bare W(110) surface, reaction [C2H3O2]* + HfCp2Cl2 → Cl* + [C2H3O2]Hf(C5H5)2Cl* (HfCp2Cl2 = dichlorobis(cyclopentadienyl)hafnium) at a full inhibitor layer of acetic acid (bound by AcOH → C2H3O2* + ½ H2; 7.4 per nm²), less one molecule per cell,, supercell area 1.48 nm², p_gas = 10 Pa by transition-state theory on r2SCAN+rVV10 (remark: not checked against measurements; a structure isn't fully relaxed; an upper limit; from a constrained structure, not a true saddle; the true top may be higher; with estimated vibrations) => Arrhenius activation energy for reaction from the adsorbed state (250 °C) 2.04 eV, log10 of the attempt frequency for reaction from the adsorbed state in s⁻¹ at 250 °C 12.0, lg(k/s⁻¹) for the reaction starting from the adsorbed state, 250 °C -7.7, log10 of the reactive sticking coefficient at 250 °C -22.2
amorphous SiO2 with 4.1 OH per nm², reaction O-H* + HfCp2Me2 → O-Hf(C5H5)2Me* + CH4 (HfCp2Me2 = bis(cyclopentadienyl)dimethylhafnium) at a full inhibitor layer of bis(dimethylamino)dimethylsilane (bound by SiMe2(NMe2)2 + H* → SiC4H12N* + C2H7N; 2.1 per nm²), 1.45 nm² cell, gas at 10 Pa by transition-state theory on rev-vdW-DF2//r2SCAN+rVV10 (remark: not checked against measurements; one patch of a glass that a learned potential made; the slab has a lower form; with estimated vibrations) => Arrhenius activation energy for reaction from the adsorbed state (250 °C) 1.61 eV, lg(k/s⁻¹) for the reaction starting from the adsorbed state, 250 °C -4.1, lg(k_rev/s⁻¹), T = 250 °C -5.2, log10 of the reactive sticking coefficient at 250 °C -15.3
bare (100) face of TiN, reaction MoCl5 → MoCl4* + Cl* at a full inhibitor layer of benzenethiol (bound by PhSH → C6H5S* + ½ H2; 2.8 per nm²), less one molecule per cell,, supercell area 1.78 nm², p_gas = 10 Pa by transition-state theory on optB88-vdW//r2SCAN+rVV10 (remark: not checked against measurements; an unconfirmed saddle; the inhibitors move aside, over an unknown barrier; with estimated vibrations) => Arrhenius activation energy for reaction from the adsorbed state (400 °C) 1.11 eV, lg(k/s⁻¹) for the reaction starting from the adsorbed state, 400 °C 4.9, lg(k_rev/s⁻¹), T = 400 °C 9.8, log10 of the site-normalized forward reaction rate in s⁻¹ at 400 °C, treating the reaction as irreversible 4.0
amorphous Si3N4 film surface with NH2 and NH site densities of 4.3 and 4.3 nm⁻², respectively, reaction Mo(CO)6 → Mo(CO)5* + CO at a full inhibitor layer of 2,2,6,6-tetramethyl-3,5-heptanedione (enol) (bound by Hthd + NH2* → C11H19O2* + NH3; 1.7 per nm²), less one molecule per cell,, supercell area 1.16 nm², p_gas = 10 Pa by transition-state theory on optB88-vdW//r2SCAN+rVV10 (remark: not checked against measurements; its edge-sharing tetrahedra may be unusually reactive; one patch of a glass that a learned potential made; the reference layer relaxed to a lower form; the slab has a lower form; with estimated vibrations) => Arrhenius activation energy for reaction from the adsorbed state (250 °C) 1.19 eV, lg(k/s⁻¹) for the reaction starting from the adsorbed state, 250 °C 0.7, lg(k_rev/s⁻¹), T = 250 °C 9.0, log10 of the reactive sticking coefficient at 250 °C -8.7
bare Cu(111) surface, reaction Ru(EtCp)2 → C14H17Ru* + H* (by C-H scission; Ru(EtCp)2 = bis(ethylcyclopentadienyl)ruthenium) at a full inhibitor layer of iodoethane (bound by EtI → C2H5* + I*; 2.7 per nm²), less one molecule per cell,, supercell area 1.48 nm², p_gas = 10 Pa by transition-state theory on rev-vdW-DF2//r2SCAN+rVV10 (remark: not checked against measurements; an unconfirmed saddle; with estimated vibrations) => Arrhenius activation energy for reaction from the adsorbed state (250 °C) 0.91 eV, lg(k/s⁻¹) for the reaction starting from the adsorbed state, 250 °C 5.1, lg(k_rev/s⁻¹), T = 250 °C 6.4, log10 of the reactive sticking coefficient at 250 °C -5.3
bare Ru(0001), reaction Ru(EtCp)2 → C14H17Ru* + H* (by C-H scission; Ru(EtCp)2 = bis(ethylcyclopentadienyl)ruthenium) at a full inhibitor layer of 3-hexyne (bound by hexyne → C6H9* + ½ H2; 3.2 per nm²), 1.57 nm² cell, gas at 10 Pa by transition-state theory on r2SCAN+rVV10 (remark: not checked against measurements; an unconfirmed saddle; with estimated vibrations) => Arrhenius activation energy for reaction from the adsorbed state (250 °C) 1.61 eV, log10 of the attempt frequency for reaction from the adsorbed state in s⁻¹ at 250 °C 12.8, lg(k/s⁻¹) for the reaction starting from the adsorbed state, 250 °C -2.7, lg(k_rev/s⁻¹), T = 250 °C 8.7, log10 of the reactive sticking coefficient at 250 °C -14.5
bare Mo(110) surface, reaction Mo(MeCp)(CO)2(NO) → O* + C8H7MoNO2* (Mo(MeCp)(CO)2(NO) = dicarbonyl(methylcyclopentadienyl)(nitrosyl)molybdenum) at a full inhibitor layer of butanethiol (bound by BuSH → C4H9S* + ½ H2; 5.9 per nm²), less one molecule per cell,, supercell area 1.54 nm², p_gas = 10 Pa by transition-state theory on optB88-vdW//r2SCAN+rVV10 (remark: not checked against measurements; from a constrained structure, not a true saddle; the inhibitors move aside, over an unknown barrier; the rate leaves out the wait in a deeper state, so may be far too fast; the top may be a constrained point on the way into the layer; with estimated vibrations) => Arrhenius activation energy for reaction from the adsorbed state (250 °C) 1.17 eV, lg(k/s⁻¹) for the reaction starting from the adsorbed state, 250 °C 0.8, lg(k_rev/s⁻¹), T = 250 °C -30.0, log10 of the reactive sticking coefficient at 250 °C -12.5
amorphous Al2O3 with 7.2 OH per nm², carrying the product of MoF6 → MoF5* + F* (with one of the surface's O pulled off it and onto the Mo in the product's settled form, so that the unit has no bond to the surface), reaction MoOF5* + H2 → MoHOF4* + HF, supercell area 1.11 nm², p_gas = 10 Pa by transition-state theory on optB88-vdW//r2SCAN+rVV10 (remark: not checked against measurements; one patch of a glass that a learned potential made; the precursor's own reaction is doubtful; the slab has a lower form) => Arrhenius activation energy for reaction from the adsorbed state (250 °C) 1.69 eV, lg(k/s⁻¹) for the reaction starting from the adsorbed state, 250 °C -5.4, lg(k_rev/s⁻¹), T = 250 °C 4.1, Arrhenius desorption energy E_des of the gaseous product, T = 250 °C 0.52 eV, base-10 logarithm of the product desorption rate constant in s⁻¹ at 250 °C 10.8, log10 of the reactive sticking coefficient at 250 °C -18.7
amorphous HfO2 surface with an OH density of 6.7 nm⁻², reaction Mo(CO)6 → Mo(CO)5* + CO, supercell area 1.19 nm², p_gas = 10 Pa by transition-state theory on r2SCAN+rVV10 (remark: this method missed its lab check on sticking probabilities; one patch of a glass that a learned potential made) => Arrhenius activation energy for reaction from the adsorbed state (250 °C) 1.05 eV, log10 of the attempt frequency for reaction from the adsorbed state in s⁻¹ at 250 °C 12.8, lg(k/s⁻¹) for the reaction starting from the adsorbed state, 250 °C 2.7, lg(k_rev/s⁻¹), T = 250 °C 7.0, log10 of the reactive sticking coefficient at 250 °C -8.1
Si(100) (2×1) reconstructed surface with every dimer atom capped by one Cl, reaction Cl* + SiMe3(NMe2) → NMe2* + SiMe3Cl (SiMe3(NMe2) = (dimethylamino)trimethylsilane), supercell area 1.18 nm², p_gas = 10 Pa by transition-state theory on HSE06-D3(BJ)//r2SCAN+rVV10 (remark: r2SCAN+rVV10 missed its lab check on sticking probabilities; a higher saddle may lie on the way) => Arrhenius activation energy for reaction from the adsorbed state (250 °C) 1.89 eV, lg(k/s⁻¹) for the reaction starting from the adsorbed state, 250 °C -9.4, lg(k_rev/s⁻¹), T = 250 °C -9.7, log10 of the reactive sticking coefficient at 250 °C -22.6